Simulation summary

We ran r2SCAN on TiSn2O6 in P-31m and found that its density is 6.244 g/cm³, its mean distance to the nearest neighbour is 2.013 Å, its lattice constant a is 5.183 Å, its lattice constant c is 4.359 Å and its mean distance from the Ti site to its 6 nearest neighbours is 1.997 Å.

We ran r2SCAN on Pt2CuAl in Fm-3m, #225 and found that its density is 14.49 g/cm³, its mean distance to the nearest neighbour is 2.615 Å, its lattice constant a is 6.040 Å and its shortest distance from Pt to another atom is 2.615 Å.

When MgCuIn in I4mm, #107 is calculated with r2SCAN, the density is 6.224 g/cm³, the mean distance to the nearest neighbour is 2.797 Å, the lattice constant a is 3.532 Å, the lattice constant c is 8.671 Å and the mean distance from the Cu site to its 14 nearest neighbours is 3.062 Å.

We ran r2SCAN on V2Zn5In in C222, #21 and found that its density is 7.242 g/cm³, its mean distance to the nearest neighbour is 2.687 Å, its lattice constant a is 5.445 Å, its lattice constant b is 8.394 Å, its lattice constant c is 5.454 Å and its mean distance from the In site to its 12 nearest neighbours is 2.820 Å.

When ordered Na0.5Li1.5Se in P-4m2, #115 is calculated with PBEsol, the density is 2.821 g/cm³, the mean distance to the nearest neighbour is 2.660 Å, the lattice constant a is 4.378 Å, the lattice constant c is 6.197 Å and the mean distance from the Se site to its 8 nearest neighbours is 2.683 Å.

We ran r2SCAN on ordered Sr2OI0.5Br1.5 in Cm, #8 and found that its density is 4.336 g/cm³, its mean distance to the nearest neighbour is 2.701 Å, its lattice constant a is 14.26 Å, its lattice constant b is 6.392 Å, its lattice constant c is 7.257 Å and its β of the conventional cell is 119.9 °.

As measured, Al (fcc, Fm-3m) has a density of 2.7 g/cm³. When hexagonal close-packed Al is calculated with r2SCAN, the density is 2.795 g/cm³, the mean distance to the nearest neighbour is 2.825 Å, the lattice constant a is 2.825 Å, the lattice constant c is 4.639 Å and the shortest distance from Al to another atom is 2.825 Å.

When ordered Sc3Al0.5Ga0.5Si2 in C2/m, #12 is calculated with r2SCAN, the density is 3.546 g/cm³, the mean distance to the nearest neighbour is 2.733 Å, the lattice constant a is 5.599 Å, the lattice constant b is 14.32 Å, the lattice constant c is 5.598 Å and the β of the conventional cell is 92.49 °.

When CaIr2As2 in I4/mmm is calculated with r2SCAN, the density is 9.995 g/cm³, the mean distance to the nearest neighbour is 2.612 Å, the lattice constant a is 4.032 Å, the lattice constant c is 11.74 Å and the mean distance from the Ca site to its 16 nearest neighbours is 3.398 Å.

When CdPtAl5 in P4/mmm, #123 is calculated with r2SCAN, the density is 5.950 g/cm³, the mean distance to the nearest neighbour is 2.657 Å, the lattice constant a is 4.155 Å, the lattice constant c is 7.153 Å and the mean distance from the Cd site to its 12 nearest neighbours is 2.952 Å.

When In3BSb4 in I-42m, #121 is calculated with r2SCAN, the density is 5.819 g/cm³, the mean distance to the nearest neighbour is 2.515 Å, the lattice constant a is 6.244 Å, the lattice constant c is 12.33 Å and the mean distance from the B site to its 4 nearest neighbours is 2.321 Å.

When SrAsPN4 in Cc is calculated with r2SCAN, the density is 4.436 g/cm³, the mean distance to the nearest neighbour is 1.803 Å, the lattice constant a is 7.181 Å, the lattice constant b is 12.23 Å, the lattice constant c is 5.423 Å and the β of the conventional cell is 128.3 °.